CuPt-type In0.5Ga0.5P, point defect Vac_P (q = 0) (next to 1 Ga and 3 In), +1.5% biaxial strain in the (0001) plane (cubic {111}), 28-atom supercell; DFT-PBE; mean outward relaxation of the nearest neighbours around the defect -0.182 Å; greatest distance moved by any host atom 0.404 Å
CdSbS2Br [C2/m], neutral Br vacancy, 30-atom cell; DFT-PBEsol; mean outward relaxation of the nearest neighbours around the defect 0.306 Å; greatest distance moved by any host atom 0.307 Å
Ga4Al4P7As [P3m1], point defect Vac_P (q = 0) (site 3 of 7), supercell of 48 atoms; DFT-PBEsol; mean outward relaxation of the nearest neighbours around the defect -0.224 Å; greatest distance moved by any host atom 0.359 Å
HfWS2Se2 [P3m1], point defect Vac_Se (q = 0) (next to 3 W), supercell of 24 atoms; rVV10; mean outward relaxation of the nearest neighbours around the defect -0.037 Å; greatest distance moved by any host atom 0.173 Å
Pd-Li-Al compound Pd3Li3Al2 [Pmm2], point defect Vac_Al (q = 0) (site 1 of 2), supercell of 32 atoms; DFT-PBE; mean outward relaxation of the nearest neighbours around the defect -0.040 Å; greatest distance moved by any host atom 0.273 Å
ordered Ge0.8Si0.2 [C2/m], point defect Si_Ge (q = 0) (site 4 of 4), supercell of 30 atoms; DFT-PBE; mean outward relaxation of the nearest neighbours around the defect -0.044 Å; greatest distance moved by any host atom 0.047 Å
ordered In0.5Al0.5Sb [P3m1], point defect In_Sb (q = 0) (next to 1 Al and 3 In), supercell of 36 atoms; DFT-PBEsol; mean outward relaxation of the nearest neighbours around the defect -0.031 Å; greatest distance moved by any host atom 0.192 Å
lanthanum yttrium aluminum oxide LaYAl2O6 [R32], point defect Vac_La (q = 0), supercell of 40 atoms; DFT-PBE; mean outward relaxation of the nearest neighbours around the defect 0.070 Å; greatest distance moved by any host atom 0.096 Å
In2GaAlAs4 [Pmm2], neutral In-on-As antisite (next to 2 Al and 2 Ga), 32-atom cell; DFT-PBEsol; mean outward relaxation of the nearest neighbours around the defect 0.143 Å; greatest distance moved by any host atom 0.214 Å
scheelite-type calcium selenate, point defect Vac_Ca (q = 0), supercell of 24 atoms; DFT-PBEsol; mean outward relaxation of the nearest neighbours around the defect 0.037 Å; greatest distance moved by any host atom 0.167 Å
TiPtSSe3 [P3m1], point defect Vac_Se (q = 0) (site 3 of 3), supercell of 24 atoms; PBE+D3(BJ); mean outward relaxation of the nearest neighbours around the defect -0.003 Å; greatest distance moved by any host atom 0.046 Å
HfZrTi2O8 [Cmm2], neutral O vacancy (site 4 of 4), 24-atom cell; DFT-PBE; mean outward relaxation of the nearest neighbours around the defect 0.149 Å; greatest distance moved by any host atom 0.288 Å
Pb3Sn3S5Se [Cm], point defect Vac_Pb (q = 0) (next to 6 S), supercell of 36 atoms; DFT-PBEsol; mean outward relaxation of the nearest neighbours around the defect 0.093 Å; greatest distance moved by any host atom 0.147 Å
Mg4Ag3Au [Im-3m], neutral Mg-on-Au antisite, 64-atom cell; DFT-r2SCAN; mean outward relaxation of the nearest neighbours around the defect 0.111 Å; greatest distance moved by any host atom 0.111 Å
magnesium lead oxide MgPbO2 [P4mm], point defect Vac_Pb (q = 0) (site 1 of 3), supercell of 24 atoms; rev-vdW-DF2; mean outward relaxation of the nearest neighbours around the defect 0.577 Å; greatest distance moved by any host atom 0.906 Å
InGaPAs [R3m], point defect As_In (q = 0), supercell of 28 atoms; DFT-PBE; mean outward relaxation of the nearest neighbours around the defect -0.017 Å; greatest distance moved by any host atom 0.081 Å
platinum nickel silicide Pt3Ni5Si8 [Cm], point defect Vac_Ni (q = 0) (site 4 of 4), supercell of 32 atoms; DFT-PBE; mean outward relaxation of the nearest neighbours around the defect -0.049 Å; greatest distance moved by any host atom 0.230 Å
titanium niobium silicide TiNbSi4 [F222], point defect Vac_Ti (q = 0), supercell of 36 atoms; DFT-PBE; mean outward relaxation of the nearest neighbours around the defect -0.026 Å; greatest distance moved by any host atom 0.139 Å
SnGeSi2O8 [Cmmm], neutral O vacancy (next to 1 Ge and 2 Si), 24-atom cell; DFT-PBE; mean outward relaxation of the nearest neighbours around the defect -0.157 Å; greatest distance moved by any host atom 0.753 Å
gallium aluminum sulfide GaAlS3 [R3c], point defect Vac_S (q = 0), supercell of 40 atoms; DFT-PBEsol; mean outward relaxation of the nearest neighbours around the defect -0.117 Å; greatest distance moved by any host atom 0.952 Å
Bi-Cu compound BiCu [P63/mmc], point defect Cu_Bi (q = 0), supercell of 32 atoms; DFT-r2SCAN; mean outward relaxation of the nearest neighbours around the defect -0.134 Å; greatest distance moved by any host atom 0.135 Å
AgPS3 [C2/m], point defect Vac_P (q = 0), supercell of 30 atoms; DFT-PBEsol; mean outward relaxation of the nearest neighbours around the defect -0.391 Å; greatest distance moved by any host atom 1.665 Å
MoSeTe [P3m1], point defect Vac_Se (q = 0) (site 1 of 4), supercell of 36 atoms; rev-vdW-DF2; mean outward relaxation of the nearest neighbours around the defect 0.213 Å; greatest distance moved by any host atom 0.324 Å
iridium cobalt silicide IrCo3Si4 [R3], point defect Vac_Si (q = 0) (next to 6 Co, 1 Ir and 6 Si), supercell of 32 atoms; DFT-PBEsol; mean outward relaxation of the nearest neighbours around the defect -0.012 Å; greatest distance moved by any host atom 0.110 Å